{"compound": "heavily selenium-doped InN (P63mc, 6.25% of the nitrogen replaced, 2.0×10²¹ dopant atoms/cm³)", "system": "periodic array of neutral dopants, at the undoped r2SCAN lattice, no spin-orbit coupling", "method": "r2SCAN meta-GGA", "remark": "the same calculation in HSE06 missed its lab check", "optical effective mass along c (undoped host with as many electrons in rigid bands) [m_e]": 0.549, "optical effective mass perpendicular to c (undoped host with as many electrons in rigid bands) [m_e]": 0.590}
{"compound": "R3m phase of InGaZnO4 with tungsten impurities occupying 4% of the indium lattice sites (4.9×10²⁰ per cm³)", "system": "crystal with Ga and Zn in separate layers, periodic array of neutral dopants, at the undoped r2SCAN lattice, site symmetry 3m, no spin-orbit coupling", "method": "LAK on r2SCAN geometries", "remark": "the same calculation in HSE06 missed its lab check; dopant states pin the Fermi level, so the carrier count is an estimate", "optical effective mass along c (undoped host with as many electrons in rigid bands) [m_e]": 0.330, "optical effective mass perpendicular to c (undoped host with as many electrons in rigid bands) [m_e]": 0.330}
{"compound": "Mg-doped GaAlAs2 (P-4m2, 3.12% of Al sites substituted, 3.4×10²⁰ cm⁻³)", "system": "ordered alloy, periodic array of neutral dopants, at the undoped r2SCAN lattice, no spin-orbit coupling", "method": "LAK on r2SCAN geometries", "remark": "the same calculation in HSE06 missed its lab check", "optical effective mass along c (undoped host with as many holes in rigid bands) [m_e]": 0.482, "optical effective mass perpendicular to c (undoped host with as many holes in rigid bands) [m_e]": 0.484}
{"compound": "Zn2SnO4 (P4122) with 6.25% Sb substitution for Zn (1.5×10²¹ cm⁻³)", "system": "periodic array of neutral dopants, site beside 4 O, at the undoped r2SCAN lattice, site symmetry 2, no spin-orbit coupling", "method": "TASK on r2SCAN geometries", "remark": "the same calculation in HSE06 missed its lab check", "optical effective mass along c (undoped host with as many electrons in rigid bands) [m_e]": 0.482, "optical effective mass perpendicular to c (undoped host with as many electrons in rigid bands) [m_e]": 0.489}